{"compound": "ordered Sn0.75Ge0.25O2", "space_group": "#12", "system": "+3% biaxial strain in the (001) plane, other dimensions held", "method": "GGA-PBEsol", "remark": "doubtful: the gap is so narrow that the bands may be inverted", "direction-averaged hole mass mh (harmonic mean) [m_0]": 2.120}
{"compound": "Ti2CoCu", "space_group": "#123", "system": "+2% biaxial strain in the (100) plane", "method": "GGA-PBEsol", "mean density of states in a window of roughly ±0.2 eV centred on EF [states/eV per atom]": 1.261, "spin polarization near the Fermi level [%]": 6.38, "largest atomic spin magnetic moment [μ_B]": 0.481}
{"compound": "In2Ga5As7", "space_group": "#1", "method": "r²SCAN", "longest As bond length in the first coordination shell [angstrom]": 2.632}
{"compound": "PtPdNi2Ge4", "space_group": "Pm", "system": "+2.4% biaxial strain in the (001) plane", "method": "MACE-MPA-0 (machine-learned potential)", "strain energy Es [meV per atom]": 8.452, "average of the two in-plane principal stresses (tension taken as positive) [GPa]": 3.595}